Simulation summary

| Formula | Space group | Case | Functional | Mean distance to the nearest neighbour [Å] | Distance between the film's outermost nuclei [Å] | Shortest distance between two atoms [Å] |
|---|---|---|---|---|---|---|
| ordered Ta0.5Nb0.5As0.5P0.5 | No. 44 | (010)-oriented surface, thickness t = 5.1 Å | PBEsol | 2.486 | 3.559 | 2.431 |
| Mo2Re | No. 69 | (100)-oriented surface, thickness t = 6.2 Å | PBEsol | 2.530 | 4.404 | 2.514 |
| KFe2As2 | No. 139 | (101)-oriented surface, thickness t = 3.6 Å | PBEsol | 2.505 | 2.661 | 2.298 |
| ZrPtSi | No. 216 | (110)-oriented surface, thickness t = 8.7 Å | PBE | 2.551 | 6.627 | 2.454 |
| Sc3RuC4 | No. 71 | (100)-oriented surface, thickness t = 6.6 Å | PBEsol | 1.834 | 5.094 | 1.349 |
| BiAs | C2/m | (100) surface, 3.6 Å film | PBEsol | 2.728 | 1.643 | 2.645 |
| Rh2Cu | No. 140 | (101)-oriented surface, thickness t = 7.3 Å | PBE | 2.504 | 6.446 | 2.439 |
| SrCa2MgPb2 | Pmn21 | (100) surface, 7.6 Å film | PBE | 3.092 | 6.120 | 2.852 |
| HfLiGa | No. 187 | (11-20)-oriented surface, thickness t = 4.4 Å | PBE | 2.915 | 3.956 | 2.826 |
| ordered TiSe0.5S0.5 | No. 44 | (100)-oriented surface, thickness t = 4.9 Å | PBEsol | 2.453 | 4.082 | 2.404 |
| CoNiSi2 | No. 25 | (110)-oriented surface, thickness t = 4.4 Å | PBE | 2.305 | 2.340 | 2.264 |
| Nb3CN2 | No. 38 | (010)-oriented surface, thickness t = 13.7 Å | r2SCAN | 2.062 | 12.78 | 1.976 |
| güggenite (MgCu2O3) | - | (010)-oriented surface, thickness t = 4.8 Å | PBE | 2.033 | 2.765 | 2.033 |
| L10 AuAg | No. 123 | (101)-oriented surface, thickness t = 12.0 Å | PBE | 2.907 | 9.611 | 2.894 |
| L12 Pd3Fe | - | (111)-oriented surface, thickness t = 4.5 Å | PBE | 2.582 | 2.280 | 2.582 |
| ordered SrHf0.5Zr0.5O3 | No. 87 | (100)-oriented surface, thickness t = 8.7 Å | PBE | 2.127 | 7.745 | 1.931 |
| YAg2 | I4/mmm | (100) surface, 3.6 Å film | LDA | 2.808 | 2.135 | 2.783 |
| AuIn4 | C2/m | (100) surface, 9.1 Å film | PBEsol | 2.842 | 8.055 | 2.740 |
| Ti4CN | No. 119 | (100)-oriented surface, thickness t = 4.2 Å | PBEsol | 2.057 | 2.394 | 2.030 |
| NiCoSi4 | No. 166 | (11-20)-oriented surface, thickness t = 3.8 Å | PBE | 2.301 | 2.102 | 2.286 |
| chalcopyrite CuAlSe2 | I-42d | (110) surface, 4.0 Å film | PBE | 2.356 | 2.918 | 2.338 |
| ordered LiTa0.5Nb0.5O3 | No. 148 | (11-20)-oriented surface, thickness t = 7.8 Å | PBE | 1.904 | 7.148 | 1.776 |
| MoP | No. 194 | (10-10)-oriented surface, thickness t = 5.5 Å | PBEsol | 2.396 | 4.687 | 2.370 |
| TiTa2 | No. 164 | (0001)-oriented surface, thickness t = 14.1 Å | PBEsol | 2.703 | 12.43 | 2.553 |
| W2MoGe3Si3 | Cm | (010) surface, 4.6 Å film | PBE | 2.545 | 3.880 | 2.487 |
| Pb4SnSe5 | No. 139 | (110)-oriented surface, thickness t = 12.1 Å | PBEsol | 2.865 | 9.103 | 2.772 |
| InGaAlAs3 | P3m1 | (11-20) surface, 6.2 Å film | PBEsol | 2.481 | 4.857 | 2.437 |
| CuAl3 | No. 221 | (111)-oriented surface, thickness t = 4.5 Å | PBE | 2.752 | 2.405 | 2.752 |
| HfZrTiN3 | No. 44 | (010)-oriented surface, thickness t = 8.9 Å | PBEsol | 2.127 | 6.776 | 2.039 |
| KCdSb | No. 129 | (100)-oriented surface, thickness t = 9.6 Å | r2SCAN | 3.090 | 7.464 | 2.807 |
| Ta2O5 | No. 59 | (010)-oriented surface, thickness t = 6.5 Å | PBEsol | 1.926 | 4.523 | 1.879 |
| Mg3RuC4 | Immm | (100) surface, 8.5 Å film | PBEsol | 1.799 | 6.905 | 1.303 |